{"compound": "monoclinic Fe2CuCsI8", "space_group": "C2/m", "method": "r2SCAN+U+rVV10", "size of the spin moment per iron atom with spin-orbit interaction included [μB]": 3.75}
{"compound": "trigonal VNpKBr6", "space_group": "P-31c", "method": "r2SCAN+U+rVV10", "size of the spin moment per neptunium atom with spin-orbit interaction included [μB]": 3.63, "size of the spin moment per vanadium atom with spin-orbit interaction included [μB]": 2.59}
{"compound": "YbS2", "space_group": "P-1", "method": "r²SCAN", "size of the spin moment per ytterbium atom with spin-orbit interaction included [μB]": 0.31, "total spin magnetic moment with spin-orbit coupling [μB per formula unit]": 0.31}
{"compound": "monoclinic ordered Rb0.5Na0.5PuCl4", "space_group": "P2/m", "method": "r2SCAN+rVV10", "size of the spin moment per plutonium atom with spin-orbit interaction included [μB]": 4.51}
{"compound": "Bi2NpMoO8", "space_group": "Cmmm", "method": "r²SCAN", "size of the spin moment per neptunium atom with spin-orbit interaction included [μB]": 2.44}
{"compound": "orthorhombic Pt5Rh", "space_group": "Cmmm", "method": "r²SCAN", "size of the spin moment per rhodium atom with spin-orbit interaction included [μB]": 0.90, "size of the spin moment per platinum atom with spin-orbit interaction included [μB]": 0.35, "total spin magnetic moment with spin-orbit coupling [μB per formula unit]": 2.56}
{"compound": "triclinic Pt7Ni3", "space_group": "P-1", "method": "r²SCAN", "size of the spin moment per nickel atom with spin-orbit interaction included [μB]": 1.03, "total spin magnetic moment with spin-orbit coupling [μB per formula unit]": 4.74}
{"compound": "Cs3Ce2US6", "space_group": "C2/m", "method": "r2SCAN+rVV10", "size of the spin moment per cerium atom with spin-orbit interaction included [μB]": 1.03, "size of the spin moment per uranium atom with spin-orbit interaction included [μB]": 2.40, "total spin magnetic moment with spin-orbit coupling [μB per formula unit]": 4.86}